First-principles data

compound  system  theory  remark  result
elementary step CH2NH* → CH2* + NH* on the Al-terminated D0₂₃-ZrAl3(110) slab  -  r2SCAN+rVV10//rev-vdW-DF2  not checked against measurements  ΔE of reaction with adsorbates at infinite separation -1.42 eV
amorphous oxide of Ga and Zn in the atomic ratio 1:2  O atom (bonded to 1 Ga and 3 Zn at 1.97 to 2.00 Å), undefected host, quenched structure no. 6  r2SCAN with semicore states  such values missed their lab check; a learned potential made the glass  electric quadrupole coupling constant C_Q of the O-17 nucleus -1.95 MHz
product complex of the gas-phase ligand exchange Zr(N(CH3)2)4 + Al(CH3)3 → Zr(N(CH3)2)3(CH3) + Al(N(CH3)2)(CH3)2  multiplicity: singlet  ωB97X-D3(BJ)  -  r_Al–N (bond formed during the reaction) 1.92 Å; MBO of the Al–N bond that forms in the reaction 0.62
a-In–Ga–Zn–O with cation ratio In:Ga:Zn = 1:3:6  O atom (bonded to 1 In and 4 Zn; 3.10 Å from the defect) at interstitial H (charge +1; as a hydroxyl; nearest metals Zn at 2.4 Å, Zn at 2.4 Å, Zn at 2.5 Å, In at 2.8 Å and Ga at 2.8 Å)  LAK on r2SCAN geometries  such values missed their lab check; a learned potential made the glass; includes a lasting rearrangement of the glass  electric quadrupole coupling constant C_Q of the O-17 nucleus 1.56 MHz
product complex of the gas-phase silylation Cu(dmap)2 + SiHCl3 → Cu(SiCl3)(dmap) + Hdmap  doublet; Hdmap: 1-dimethylamino-2-propanol, dmap: 1-dimethylamino-2-propoxide  ωB97X-D3(BJ)  -  ΔS(298 K, 1 bar) relative to separated reactants -172.7 J/(mol K); Hirshfeld fragment charge (first reactant) 0.24 e; spin density summed over the first reactant's atoms 0.84
Mo((CH3)3CN)2(N(CH3)2)2 adsorbed on Si-terminated Mo3Si(110)  -  detailed balance with unit sticking on r2SCAN+rVV10//rev-vdW-DF2  the same calculation in rev-vdW-DF2 missed its lab check on binding energies  desorption rate constant at 200 °C, log10(k/s⁻¹) -13.0; desorption rate constant at 300 °C, log10(k/s⁻¹) -6.6; desorption rate constant at 400 °C, log10(k/s⁻¹) -2.1
clean (110) surface of molybdenum  band of the rock of CH3 bonded to C (mixed with the twist of CH2 bonded to C and three Mo; the lower in wavenumber of 2 such; one mode per cell) at the reacting site before the step Et* + H* → C2H6 (earlier: C2H6 dissociates at a bond to H), 1.1 nm² surface cell  r2SCAN+rVV10  -  share of the assigned vibration in the band 74 %
the reaction SiBr3CH3* → SiBr2CH3* + Br* on Si/Ti-terminated C54-TiSi2(131) (axes a < b < c)  -  r2SCAN+rVV10//rev-vdW-DF2  not checked against measurements  ΔE of reaction with adsorbates at infinite separation -2.31 eV
baddeleyite (ZrO2)  N–F complex (N(O)–F(i)), charge -1, spin 1/2, on the O site with 3 Zr at a mean 2.09 Å, about C1 symmetry, nucleus: Zr with 6 O at 2.05 to 2.32 Å and 1 N at 2.18 Å, 2.18 Å from the atom with the most spin  r2SCAN on HSE06 geometries  this charge is never the stable one  e²qQ/h (⁹¹Zr) -33.1 MHz; local spin population from Voronoi analysis -0.011 electrons
heavily rhenium-doped ZnO (P63mc, 2.78% of the zinc replaced, 1.2×10²¹ dopant atoms/cm³)  periodic charge-neutral dopants, lattice of the undoped crystal from r2SCAN, site point group 1, no spin-orbit coupling  HSE06 on r2SCAN geometries  not checked against measurements; another form is close in energy, and other methods may prefer it  magnetic moment per dopant atom 3 μ_B; on-site magnetic moment of rhenium 2.32 μ_B; magnetic moment on the nearest neighbors of Re 0.27 μ_B
single Sc atom on S-deficient freestanding monolayer 1T-PtS2, one S atom removed from the top surface  -  HSE06+rVV10 on r2SCAN+rVV10 geometries  not checked against measurements; from below, a trap on the path costs more to leave  Ea for penetration of the sheet from above, from the landing site 1.68 eV; activation energy for passing through the sheet from below, starting from the landing site 1.27 eV
interstitial O atom in the vicinity of the a-Al2O3/a-In3GaZn2O8 interface  located 6.2 Å from interface 2 within a-In3GaZn2O8, at q = +2 bonded to 1 In + 2 O, at q = -2 bonded to 2 In + 1 Zn  TASK  one site in one model; a metastable level in HSE06; the glass itself may hold the carrier; the defect moves or rebonds away from this site; its depth differs with its charge; the same calculation in HSE06 missed its lab check  ε(0/-1) − E_VBM, a-In3GaZn2O8 0.71 eV
the aqueous cleavage of the Ge-Ge bond of GeH(GeH3)2-GeH3 (a cluster model of germanium) by water (helped by H3PO4)  3 further explicit waters, etchant at 1 mol/L, direct path with no adduct  ωB97M-V/C-PCM//B3LYP-D4  this method missed its lab check; rough, as its top isn't a saddle; ωB97M-V's barriers for Ge and SiGe are far above those from measured etch rates  Δ‡G at 25 °C (greatest increase from the reactants or any preceding local minimum) 207.4 kJ mol⁻¹; log10 of the Eyring rate constant per bond (s⁻¹) at 25 °C and 1 M etchant -23.5
hafnon (HfSiO4)  Si–Y complex (Si(Hf)–Y(Hf)), charge 0, spin 1/2, about Cs symmetry, nucleus: Si with 4 O at 1.59 to 1.70 Å, 1.7 Å from the atom with the most spin  r2SCAN on HSE06 geometries  a lower, rearranged state exists; the isotropic part lacks core polarization  isotropic hyperfine interaction with the ²⁹Si nucleus 30.4 MHz; ²⁹Si anisotropic HFCC A_aniso (A∥ = A_iso + 2A_aniso) -0.87 MHz
a-In–Ga–Zn–O with cation ratio In:Ga:Zn = 4:2:3  hydroxyl's O at interstitial H (charge -1; with two electrons trapped on metals)  LAK on r2SCAN geometries  such values missed their lab check; a learned potential made the glass; most sites may ionize in a larger cell; some sites include a lasting rearrangement of the glass; most sites are probably less stable than at charge +1  ¹⁷O NMR quadrupolar coupling magnitude abs(C_Q), averaged over 24 sites 5.52 MHz; unsigned ¹⁷O QCC (C_Q), min. over 24 sites 2.81 MHz; largest absolute ¹⁷O quadrupole coupling constant C_Q among 24 sites 6.89 MHz; 1σ spread in the magnitude of C_Q(¹⁷O) across 24 sites 0.99 MHz
BAs (F-43m) with Si on 1.56% of the As sites (5.7×10²⁰ cm⁻³)  periodic array of neutral dopants, at the undoped r2SCAN lattice, no spin-orbit coupling  r2SCAN  not checked against measurements  rms hole–impurity matrix element times supercell volume at momentum transfer 0.57 Å⁻¹, 0.35 eV from the band edge 27 eV Å³